GeO (space group Pca2_1, orthorhombic) by r2SCAN (remark: signs depend on the cell's orientation) -> SHG coefficient d33 7.20 pm/V, SHG coefficient d32 1.73 pm/V, SHG coefficient d31 -0.76 pm/V
LiLa2NbO6 (space group P21/c) by r2SCAN -> frequency ω of the strongest infrared-active mode 262 cm^-1, band strength A of the most intense IR absorption 1108 km/mol, infrared intensity sum 10955 km/mol, highest polar LO phonon frequency 671 cm^-1
BaO4Te (space group P2_1/c, monoclinic) by r2SCAN (remark: without LO-TO splitting) -> maximum zone-center phonon frequency (no LO-TO splitting) 774 cm^-1
gadolinium iridium oxide Gd2IrO6 (space group P2_12_12_1, orthorhombic) by r2SCAN -> closest Ir–O contact distance 1.88 Å, closest Gd–O contact distance 2.28 Å